DFT results

a fit to the RPA's screening (on r2SCAN's bands) gives YNb3O6 [P6_322] a screening wave vector of 1.39 Å⁻¹. a fit to the RPA's screening (on r2SCAN's bands) predicts that CsAgZrSeS2 [P21/m] has a screening wave vector of 1.23 Å⁻¹. a fit to the RPA's screening (on r2SCAN's bands) gives Sr3Cd2As2Se2 [R-3m] a screening wave vector of 1.20 Å⁻¹. a fit to the RPA's screening (on r2SCAN's bands) gives ordered Mg0.2Hg0.8Se0.1S0.9 [P-4] a screening wave vector of 1.19 Å⁻¹. a fit to the RPA's screening (on r2SCAN's bands) gives Li3Cu2Al5S10 [P21] a screening wave vector of 1.24 Å⁻¹. a fit to the RPA's screening (on r2SCAN's bands) predicts that SrCa2Pb4S7 [C2/m] has a screening wave vector of 1.22 Å⁻¹. a fit to the RPA's screening (on r2SCAN's bands) predicts that ordered Ba2.5Sr0.5MgSi2O8 [P2] has a screening wave vector of 1.40 Å⁻¹. a fit to the RPA's screening (on r2SCAN's bands) predicts that Li6Ca3MgP2N8 [Pm] has a screening wave vector of 1.36 Å⁻¹. a fit to the RPA's screening (on r2SCAN's bands) gives pyrochlore La2Hf2O7 [Fd-3m] a screening wave vector of 1.42 Å⁻¹. a fit to the RPA's screening (on r2SCAN's bands) gives Mg5Tl2In12Si5As4P20 [I-42m] a screening wave vector of 1.17 Å⁻¹. a fit to the RPA's screening (on r2SCAN's bands) predicts that Li2PbZn3O6 [P31m] has a screening wave vector of 1.33 Å⁻¹. a fit to the RPA's screening (on r2SCAN's bands) predicts that SiSe2 [P21/c] has a screening wave vector of 1.19 Å⁻¹. a fit to the RPA's screening (on r2SCAN's bands) gives Ba8O(O2)7 [P4/nmm] a screening wave vector of 1.37 Å⁻¹. a fit to the RPA's screening (on r2SCAN's bands) predicts that CsAgHfSe3 [Cmcm] has a screening wave vector of 1.23 Å⁻¹. a fit to the RPA's screening (on r2SCAN's bands) predicts that KBiTe2 [Fd-3m] has a screening wave vector of 1.11 Å⁻¹. a fit to the RPA's screening (on r2SCAN's bands) gives alpha-lithium gallium oxide a screening wave vector of 1.47 Å⁻¹. a fit to the RPA's screening (on r2SCAN's bands) gives TiSn4Ge3O12 [P-1] a screening wave vector of 1.26 Å⁻¹. a fit to the RPA's screening (on r2SCAN's bands) gives CaY2Te4 [R-3m] a screening wave vector of 1.18 Å⁻¹. a fit to the RPA's screening (on r2SCAN's bands) predicts that LiSr2CuAs2 [P-6m2] has a screening wave vector of 1.21 Å⁻¹. a fit to the RPA's screening (on r2SCAN's bands) gives LiGaS2 [P3m1] a screening wave vector of 1.22 Å⁻¹. a fit to the RPA's screening (on r2SCAN's bands) gives NaGeN [P6_3mc] a screening wave vector of 1.25 Å⁻¹. a fit to the RPA's screening (on r2SCAN's bands) predicts that LiSrAs [Pnma] has a screening wave vector of 1.17 Å⁻¹. a fit to the RPA's screening (on r2SCAN's bands) gives LiAl2TaW2N6 [Cmc21] a screening wave vector of 1.44 Å⁻¹.